When Hf on Zr's site next to Y on Zr's site in monoclinic ZrO2 in P21/c (charge +1, spin 1, about C1 symmetry, nucleus: O with 3 Zr at 2.09 to 2.40 Å and 1 O at 2.26 Å, 2.68 Å from the atom with the most spin) is calculated with hybrid DFT (HSE06), the smallest-magnitude principal value of the ¹⁷O hyperfine tensor is -6.41 MHz, the intermediate-magnitude principal value of the ¹⁷O hyperfine tensor is 9.33 MHz, the oxygen-17 hyperfine interaction tensor eigenvalue farthest from zero is -104 MHz and the core contribution to the ¹⁷O Fermi contact term is 36.7 MHz.